{"compound": "ZnSe", "space_group": "P4/nmm, tetragonal", "method": "r2SCAN+D3(BJ)", "energy relative to zinc blende [meV/atom]": 194.5}
{"compound": "ordered Hg0.5Zn0.5S", "space_group": "P3m1, trigonal", "system": "+4.5% shear strain between [1-100] and [11-20]", "method": "GGA-PBEsol", "calculated bandgap energy [eV]": 0.15}
{"compound": "ordered MnHf0.5Ti0.5O3", "space_group": "R3, rhombohedral", "system": "+1% biaxial strain in the (0001) plane, other dimensions held", "method": "GGA-PBEsol", "maximum atom-resolved spin moment [μ_B]": 4.554}
{"compound": "PtCu2Al", "space_group": "R-3m, rhombohedral", "method": "PET-OMat-S (machine-learned potential)", "lowest zone-centre optic mode frequency (negative when imaginary) [1/cm]": 75.49}
{"compound": "Ga4P3As", "space_group": "Amm2", "method": "GGA-PBE", "reciprocal of the direction-averaged inverse hole effective mass [m_e]": 0.161}
{"compound": "CuC2N2Se2", "space_group": "P-1", "method": "PBE+D3(BJ)", "DOS near EF (about ±0.2 eV) [states/eV per atom]": 0.281, "maximum atom-resolved spin moment [μ_B]": 0.376}
{"compound": "W3Re", "space_group": "Immm, orthorhombic", "method": "GGA-PBEsol", "cell volume per atom [Å³/atom]": 15.4}
{"compound": "Ag3CuIn2Sn2", "space_group": "Pm", "system": "+1.6% biaxial strain in the (100) plane", "method": "GGA-PBE", "cell volume per atom [Å³/atom]": 21.7}